MgNiH3 in Pm-3m by PBEsol => theoretical bandgap energy 0.00 eV
rhombohedral TiBeCTe(11-20) slab in R3m, No. 160, 10.0 Å slab by PBE (remark: doubtful: the gap is so narrow that the bands may be crossed or inverted) => theoretical minimum direct band gap 0.160 eV
theta-Al2O3(001) slab, 5.5 Å slab by PBE => specific surface energy 0.91 J/m^2 [experimental value: Al2O3 (phase not stated): mean surface energy 0.905 J/m² (polycrystal)]
orthorhombic SnInAg6 in Pmm2, No. 25, substitutional germanium impurity at the indium site, 1 out of 4 by LDA (remark: doubtful: it includes the strain energy of another functional's geometry) => substitution energy E_sub 0.25 eV
zinc-blende BP in F-43m, (110) surface, 6.4 Å film by r2SCAN+D3(BJ) => E_vac − E_CBM 5.09 eV
Ge4H, free-standing 2D crystal, F substituted for the outermost H atoms by HSE06 => theoretical bandgap energy 0.84 eV
Ga3AsSb2 in P3m1, neutral Sb vacancy (site 1 of 2), 24-atom cell by PBE => average nearest-neighbor outward relaxation at the defect site -0.181 Å, largest displacement magnitude among host-lattice atoms 0.825 Å
orthorhombic PdPtGeSi in Pmc21, No. 26 by PBEsol => volume per atom 15.3 Å^3/atom